Task: estimate the r2SCAN result for V3Zn3N [Fd-3m, No. 227].
Answer: wavelength (dip in reflectance) 600 nm and reflectance (dip in reflectance) 47 %

Task: estimate the r2SCAN result for Ca2MgZn3Ge4 [P-4m2, No. 115].
Answer: wavelength (dip in reflectance) 750 nm and reflectance (dip in reflectance) 42 %

Q: What does r2SCAN give for CaLaMg4 [Imm2, No. 44]?
A: The wavelength (dip in reflectance) is 400 nm and the reflectance (dip in reflectance) is 47 %.

Q: What does r2SCAN give for Fe2Co [I4/mmm, No. 139]?
A: The wavelength (dip in reflectance) is 400 nm and the reflectance (dip in reflectance) is 49 %.

Task: estimate the r2SCAN result for Co4RhIr [F-43m, No. 216].
Answer: wavelength (dip in reflectance) 440 nm and reflectance (dip in reflectance) 49 %

Task: estimate the r2SCAN result for CaMgRh [Imma, No. 74].
Answer: wavelength (dip in reflectance) 390 nm and reflectance (dip in reflectance) 45 %

Q: What does r2SCAN give for TaRuPdPt [Pmmm, No. 47]?
A: The wavelength (dip in reflectance) is 420 nm and the reflectance (dip in reflectance) is 58 %.

Q: What does r2SCAN give for ScTaNb2C4 [P2/m, No. 10]?
A: The wavelength (dip in reflectance) is 630 nm and the reflectance (dip in reflectance) is 32 %.

Task: estimate the r2SCAN result for ScZrSi [P4/nmm, No. 129].
Answer: wavelength (dip in reflectance) 720 nm and reflectance (dip in reflectance) 46 %

Q: What does r2SCAN give for TaMoFe4 [F-43m, No. 216]?
A: The wavelength (dip in reflectance) is 740 nm and the reflectance (dip in reflectance) is 57 %.

Task: estimate the r2SCAN result for Ba3Zn2In3 [C2/m, No. 12].
Answer: wavelength (dip in reflectance) 470 nm and reflectance (dip in reflectance) 44 %

Q: What does r2SCAN give for Ta6Ru5Pd [Immm, No. 71]?
A: The wavelength (dip in reflectance) is 740 nm and the reflectance (dip in reflectance) is 52 %.

Task: estimate the r2SCAN result for Hf2MoGa5 [I4/mmm, No. 139].
Answer: wavelength (dip in reflectance) 410 nm and reflectance (dip in reflectance) 51 %

Task: estimate the r2SCAN result for CrAl3 [Pm-3m].
Answer: wavelength (dip in reflectance) 630 nm and reflectance (dip in reflectance) 55 %

Q: What does r2SCAN+rVV10 give for ScTe3 [P2_1/m, No. 11]?
A: The wavelength (dip in reflectance) is 500 nm and the reflectance (dip in reflectance) is 31 %.

Q: What does r2SCAN give for TiRhAu2 [P4/nmm, No. 129]?
A: The wavelength (dip in reflectance) is 670 nm and the reflectance (dip in reflectance) is 52 %.

Q: What does r2SCAN give for Sc6Rh5Zn [Immm, No. 71]?
A: The wavelength (dip in reflectance) is 480 nm and the reflectance (dip in reflectance) is 30 %.

Task: estimate the r2SCAN result for CaIr3Si2 [Imma, No. 74].
Answer: wavelength (dip in reflectance) 560 nm and reflectance (dip in reflectance) 37 %

Task: estimate the r2SCAN result for Pd2AuAl3 [P4/mmm, No. 123].
Answer: wavelength (dip in reflectance) 690 nm and reflectance (dip in reflectance) 49 %

Q: What does r2SCAN give for ScCrRu4Ga2 [P4/mmm, No. 123]?
A: The wavelength (dip in reflectance) is 580 nm and the reflectance (dip in reflectance) is 55 %.

Task: estimate the r2SCAN result for PtCu2AuZn4 [Pmm2, No. 25].
Answer: wavelength (dip in reflectance) 390 nm and reflectance (dip in reflectance) 39 %

Task: estimate the r2SCAN result for Sc2RhZn3 [R-3m, No. 166].
Answer: wavelength (dip in reflectance) 460 nm and reflectance (dip in reflectance) 44 %

Task: estimate the r2SCAN result for CsV2TeO8 [P-3, No. 147].
Answer: wavelength (dip in reflectance) 620 nm and reflectance (dip in reflectance) 2 %

Q: What does r2SCAN give for Ba2MgGa4Sn3 [P-4m2]?
A: The wavelength (dip in reflectance) is 610 nm and the reflectance (dip in reflectance) is 57 %.